Computed values

r2SCAN+rVV10 shifted to the HSE06 gap gives Se3SrZr (Pnma, no. 62) a n(0) of 2.90, an electronic dielectric constant of 8.42, a refractive index n (λ = 589 nm) of 3.47, a zero-frequency electronic birefringence Δn(0) of 0.220, a double refraction for 589 nm light of 0.667 and an E_onset (direct absorption, α = 1/μm) of 1.54 eV.

r2SCAN meta-GGA gives La2ZnHfO6 (R-3) an average La Bader charge of 2.14 e, an average Zn Bader charge of 1.37 e, an average Hf Bader charge of 2.62 e and an average O Bader charge of -1.38 e.

r2SCAN meta-GGA gives Ni5Sn3Sr (Cmcm, no. 63) a Re ε_r at 633 nm wavelength of -4.8 and an imaginary part of the dielectric constant at a wavelength of 633 nm of 13.

r2SCAN meta-GGA predicts that AmF4Li (I4_1/a, no. 88) has a net magnetization of 0.00 Bohr magnetons per atom.

r2SCAN+rVV10 shifted to the HSE06 gap gives K3Tl3PbBr8 (R-3m) a n(0) of 1.89, an electronic dielectric constant of 3.58, a refractive index n (λ = 589 nm) of 1.95, a zero-frequency electronic birefringence Δn(0) of 0.020, a double refraction for 589 nm light of 0.024 and an Abbe number (ν_d) of 20.

r2SCAN+rVV10 predicts that CaLa2Te3 (P-3m1, no. 164) has a mean Ca Bader volume of 14.8 Å^3, a mean La Bader volume of 24.8 Å^3 and a mean Te Bader volume of 44.8 Å^3.

r2SCAN meta-GGA predicts that Cs2CuO4Pd (Amm2, no. 38) has a mean atomic volume of 23.1 A^3/atom.

r2SCAN meta-GGA predicts that AgAl4Ca (Cmcm, no. 63) has a per-atom electron population of the occupied Ag(4d) states of 9.7, an Ag 4d-band center vs. E_F (occupied states) of -6.49 eV, a per-atom electron population of the occupied Al(3p) states of 2.4 and an Al 3p-band center vs. E_F (occupied states) of -3.33 eV.

r2SCAN meta-GGA predicts that tetragonal BMo has an average Mo Bader charge of 0.75 e and an average B Bader charge of -0.75 e.

r2SCAN meta-GGA gives RuY5 (C2/m, no. 12) (remark: metallic, and in good metals electrons carry most of the heat) a K/μ of 1.76, a longitudinal sound velocity v_L of 4.03 km s⁻¹, a v_t of 2.29 km s⁻¹, a Debye sound velocity v_D of 2.55 km s⁻¹, a Debye temperature T_D of 247 K and a minimal lattice thermal conductivity (k_min) of 0.51 W m⁻¹ K⁻¹.

r2SCAN meta-GGA gives BaMg4Zn9 (I4/mcm, no. 140) an abs(C_Q) for Mg of 3.49 MHz and a Mg NQR frequency ν_NQR (highest line) of 1.04 MHz.

r2SCAN+U gives Ba2MgMo4O10(SeO3)4 (P1) a formation energy relative to the convex hull of 84 meV atom⁻¹ and a crystal density of 4.43 g/cm3.

r2SCAN meta-GGA predicts that Hg2Ta2F11 (C2/c) has an effective mass of electrons at an angle of 3° to the normal of the (100) plane of 0.099 m_0.

r2SCAN+rVV10 shifted to the HSE06 gap gives YAlS3 (Ama2) a n (E ∥ a, λ = 589 nm) of 2.29, a refractive index along the b axis at 589 nm of 2.21 and a n_c(589 nm) of 2.30.

HSE06 hybrid DFT gives Ca2MnO6Ru (P2_1/m, no. 11) a calculated band-gap energy of 0.75 eV.

r2SCAN meta-GGA predicts that CaGeSn2 (P4/mmm, no. 123) has a worst-axis ρ_0λ of 16.4 ×10⁻¹⁶ Ω m².

r2SCAN meta-GGA predicts that AgMgSrZn2 (Imm2, no. 44) has a shear elastic modulus of 18.0 GPa, a Young's modulus of 48.1 GPa, a Poisson ratio (ν) of 0.33, a crystal density of 5.20 g/cm3, a bulk modulus (K) of 47.9 GPa and a universal anisotropy index A^U of 0.69.

r2SCAN meta-GGA predicts that Ir3La3Sb4 (I-43d, no. 220) has a closest Ir–Sb contact distance of 2.76 Å and a closest La–Ir contact distance of 3.06 Å.

r2SCAN meta-GGA predicts that Cs3F8Re (P6_3mc, no. 186) has a mean Cs Bader volume of 35.1 Å^3, a mean Re Bader volume of 10.2 Å^3 and a mean F Bader volume of 15.6 Å^3.

r2SCAN meta-GGA predicts that LaPt5Ge2 (Immm) has an average La Bader charge of 1.72 e, an average Pt Bader charge of -0.57 e and an average Ge Bader charge of 0.56 e.

r2SCAN meta-GGA predicts that AsPdV6 (Pm-3, no. 200) has a mean atomic volume of 13.5 A^3/atom.

r2SCAN meta-GGA predicts that Nb2Ni3B2 (Cmmm) has a worst-axis ρ_0λ of 30.9 ×10⁻¹⁶ Ω m².

r2SCAN meta-GGA gives B2HoRu3 (P6/mmm, no. 191) a worst-axis ρ_0λ of 13.0 ×10⁻¹⁶ Ω m².

r2SCAN meta-GGA gives Al3Mn2V (P4mm, no. 99) an interband ε_2 averaged over 800–2500 nm of 33.